1. Ru5Ir (#189), (10-10) slab, 12.1 Å thick: PBEsol surface energy γ 3.9 J m-2
2. Sr2PtAl (#160), (11-20) slab, 4.3 Å thick: r2SCAN surface energy γ 0.6 J m-2
3. cesium bromodiiodide (#62): HSE06 enthalpy of formation -1.1 eV/atom
4. YCu2O4 (#15), Cd substituting for Cu, on 1 of 8 sublattice sites: r²SCAN+rVV10 substitutional energy -0.3 eV
5. strontium monofluorophosphate (#14), (001) slab, 3.4 Å thick: HSE06 calculated Eg 6.2 eV
6. Mg4Hf2Zr2Cu3AgIn4 (#35): r2SCAN calculated Eg 0.0 eV
7. MgHg2SSe2 (#36), (010) slab, 3.6 Å thick: HSE06 calculated Eg 2.4 eV
8. ZrTiSiGe (Pm), (010) surface, 5.5 Å film: HSE06 (remark: doubtful: it includes the strain energy of another functional's geometry) surface energy γ 1.7 J m-2
9. HfRuPdGa (#119), (100) slab, 6.3 Å thick: r²SCAN+rVV10 surface energy γ 2.4 J m-2
10. MoAl12 (#204), Ti substituting for Al, Ti doping level: 8.33%: LDA D(E) averaged from about 0.4 eV below to about 0.4 eV above EF 0.493 states/eV per atom
11. Ti5Te (#65): PBEsol V/N 17 Å³/atom
12. Hf4InN3 (P63/mmc), P substituting for N (site 2 of 2), 1 in 18: r2SCAN D(E) averaged from about 0.4 eV below to about 0.4 eV above EF 0.236 states/eV per atom
13. HfZr3O (#166), S substituting for O, on 1 of 7 sublattice sites: r2SCAN substitutional energy 2.8 eV
14. WMo3Se7Te (#6), neutral missing Se atom (site 7 of 7), simulation box of 24 atoms: HSE06 calculated width of the largest electronic gap close to EF 0.502 eV, calculated gap between the highest occupied and lowest unoccupied levels 0.502 eV
15. Mg5Sc6Al (#65), neutral missing Sc atom (next to 1 Al, 7 Mg and 6 Sc), simulation box of 36 atoms: PBEsol D(E) averaged from about 0.4 eV below to about 0.4 eV above EF 1.018 states/eV per atom
16. Nb2Rh3Zn (#123): SevenNet-l3i5 (machine-learned potential) shear modulus (VRH average) 46.21 GPa, VRH Young's modulus 127.8 GPa, stiffness matrix element C11 229.7 GPa, stiffness matrix element C12 133.2 GPa, stiffness matrix element C13 170.8 GPa, stiffness matrix element C33 253.5 GPa
17. CaCoAsO4F (#15), neutral missing Ca atom, simulation box of 32 atoms: HSE06 (remark: doubtful) calculated width of the largest electronic gap close to EF 0.864 eV
18. Pd2Au2Bi (#127), Ni substituting for Au, on 1 of 12 sublattice sites: PBEsol D(E) averaged from about 0.4 eV below to about 0.4 eV above EF 0.591 states/eV per atom, spin polarisation in the vicinity of the Fermi level -5.35 %
19. ordered Zr2Al0.5In0.5 (#38): HSE06 V/N 21 Å³/atom
20. Ba2CoB2O6 (#12), (100) slab, 4.2 Å thick: PBEsol+DMFT (remark: not the ground state) maximum dynamically screened moment of a d shell in the paramagnetic state 2.882 μ_B, largest instantaneous d-shell magnetic moment 2.911 μ_B
21. α-titanium trichloride, sheet, 1-layer slab: r²SCAN+D3(BJ) (remark: doubtful: the run may have ended in a false, metastable or unconverged electronic or spin state) D(E) averaged from about 0.2 eV below to about 0.2 eV above EF 0.878 states/eV per atom, spin polarisation in the vicinity of the Fermi level 100 %
22. V3Au2 (#139), (110) slab, 4.3 Å thick: TM (remark: doubtful: it includes the strain energy of another functional's geometry) surface energy γ 2.1 J m-2
23. PuOBr (P4/nmm), (100) surface, 4.0 Å film: optPBE-vdW (remark: doubtful) D(E) averaged from about 0.2 eV below to about 0.2 eV above EF 1.514 states/eV per atom, spin polarisation in the vicinity of the Fermi level 100 %
24. H8CdCuO4Cl4 (#2): BEEF-vdW largest on-site spin moment 0.573 μ_B
25. La2Pd5PtGa (Cm): r2SCAN theoretical density 10.40 g/cm^3, average distance from each atom to its closest neighbor 2.628 Å, a-axis lattice constant 9.907 Å, lattice constant b 5.735 Å, cell length c 6.232 Å, ∠(a, c) of the conventional cell 104.2 deg
26. TaPt2Si3 (#26): r²SCAN+SOC D(E) averaged from about 0.4 eV below to about 0.4 eV above EF 0.282 states/eV per atom
27. ordered Ta0.5Nb0.5W (#225), (110) slab, 6.8 Å thick: HISS work function φ 5.0 eV
28. Ba2MgUO6 (Fm-3m), N substituting for O, 1 in 18: HSE06 calculated width of the largest electronic gap close to EF 1.942 eV, calculated gap between the highest occupied and lowest unoccupied levels 1.334 eV, total magnetic moment per cell 1 μ_B, largest on-site spin moment 0.418 μ_B
29. MnFe4Ni (#38): HSE06 net spin moment 2.6 μB/atom
30. Pd6BBi2 (#225), (111) slab, 4.8 Å thick: r2SCAN average distance from each atom to its closest neighbor 2.287 Å, film thickness measured between the outermost atomic centers 2.652 Å, shortest interatomic distance 2.091 Å
31. chromium gallium carbide MAX phase (#194), Ta substituting for Ga, on 1 of 8 sublattice sites: PBEsol substitutional energy 0.5 eV
32. Rh3Pt5 (#5), neutral missing Rh atom (next to 8 Pt and 4 Rh), 32-atom supercell, Rh-rich conditions: PET-OMat-S (machine-learned potential) defect formation energy 1.0 eV